r2SCAN+rVV10 predicts that OH adsorbed on hydroxylated α-quartz SiO2(10-10) (7.6 vicinal SiOH nm⁻²) (0.76 intact molecules per nm²) has a shortest O-H···O hydrogen bond length, from surface H to acceptor O of 1.62 Å and a largest O-H bond length change upon adsorption of -0.002 Å.
r2SCAN+rVV10 predicts that SiH3(NiPr2) on the 2×1 Ge(100) surface, each dimer half OH- and half H-terminated, with the OH ends all on one side of the row (0.78 intact molecules per nm²) (remark: at best metastable, as a reacted form is lower in r2SCAN+rVV10) has a shortest H···N hydrogen-bond distance (surface O-H donor) of 1.84 Å, a largest Si-N bond length change upon adsorption of 0.029 Å, a largest C-N bond length change upon adsorption of 0.019 Å and a largest Si-H bond length change upon adsorption of -0.013 Å.